LDA gives Al substituting for Si (site 9 of 9) in GeSi9 [R3m] (1 in 36) an a-axis lattice constant of 3.843 Å, a cell parameter along the c axis of 47.19 Å, an average distance from the dopant site to its 4 nearest neighbors of 2.411 Å and a change in average atomic volume of 0.634 %.

PBE predicts that substitutional iron on the nickel site (Fe_Ni) in orthorhombic nickel monosilicide [Pnma, #62] (dopant: Fe, 6.25%) has an a-axis lattice constant of 5.213 Å, a length of lattice vector b of 3.289 Å, a cell parameter along the c axis of 5.692 Å, an average distance from the dopant site to its 10 nearest neighbors of 2.477 Å and a change in average atomic volume of -0.165 %.

PBEsol gives GaAlNAs [P3m1] an a-axis lattice constant of 3.564 Å, a cell parameter along the c axis of 5.989 Å, a volumetric mass density of 4.678 g/cm^3, a nearest-neighbor distance averaged over all atoms of 2.060 Å and a separation of the closest pair of atoms of 1.882 Å.

PBE gives Zr3WRu2Si3 [Amm2] an a-axis lattice constant of 3.535 Å, a length of lattice vector b of 11.89 Å, a cell parameter along the c axis of 6.969 Å, a volumetric mass density of 8.436 g/cm^3, a nearest-neighbor distance averaged over all atoms of 2.589 Å and a separation of the closest pair of atoms of 2.443 Å.